Simulation summary

compound; symmetry; system; theory; remark; Debye temperature from elastic constants [K]
Zn₂Hg₂SeS₂Te; Pm; -; Stillinger-Weber (force field); -; 223.6
Mg₅CdTe₃Se₃; Pmm2; -; PET-OMat-S (machine-learned potential); -; 291.8
LaAuGe₂; R3̄m; -; HSE12s; -; 214.3
HfRu₂TiO₈; Cmm2; -; r²SCAN; -; 566.0
HfPtPdAu; I-4m2; -; BEEF-vdW; -; 269.5
MgCdZn₂O₄; Pmm2; -; GGA-PBEsol; -; 357.3
Ir₂CuZn; P4mm; -; GGA-PBEsol; -; 351.7
AgAlSeS; Cc; -; MACE-MPA-0 (machine-learned potential); -; 231.6
CsVF₃; Pm3̄m; -; GGA-PBEsol; -; 368.4
Si₅CGe₄; I4̄m2; -; GGA-PBEsol; -; 477.4
Ca₂MgAl₂Se₆; P1; -; GGA-PBEsol; -; 192.1
SrGeTe₂; R3̄m; -; GGA-PBEsol; -; 231.7
InAl2NAs2; Cm; -; SevenNet-0 (machine-learned potential); doubtful: it relaxed to a cell whose proportions differ from the given one's by over 8%; 262.7
MoGaN2; P3m1; -; GGA-PBEsol; -; 485.9
Zn₂BN₂Cl; C2/c; -; PBEsol0; -; 406.1
Hf₄CO; P2/m; -; r²SCAN; -; 365.2
YPt₂Zn; P4/mmm; -; GGA-PBEsol; -; 223.2
indium orthoniobate; Cmcm; -; r²SCAN; -; 362.1
Ca₄PBiCl₂; P2/m; -; SevenNet-0+D3(BJ) (machine-learned potential); -; 241.5
NaSnGaF₆; P312; -; GGA-PBEsol; -; 291.8
Cu₂AlGaO₄; P3̄m1; 1 + 1 superlattice; PET-MAD-S 1.6 (machine-learned potential); -; 568.1
WRu₂Ni; P4/mmm; -; GGA-PBEsol; -; 484.5
SrInP; P3m1; -; GGA-PBEsol; -; 257.4
ZrGa₂Al; I4̄m2; -; HSE; -; 475.8
V₂ZnN; R3̄m; -; GGA-PBEsol; -; 605.1
MgZrAuAg; F4̄3m; -; GGA-PBEsol; -; 255.8
KTlS; P3m1; -; N12; -; 125.3
In₄BAs₃Sb₂; Cm; -; PET-OMat-S (machine-learned potential); -; 239.3
ordered Cs₁.₅Rb₀.₅Te; P4̄m2; -; HSE; -; 97.47
InAl4As4Sb; Imm2; -; PET-OMAD-S (machine-learned potential); -; 304.6
Na₂ScO₆Br; R3̄; -; GGA-PBEsol; -; 631.9
Cu₃Sn₄; C2/m; -; HSE; -; 233.8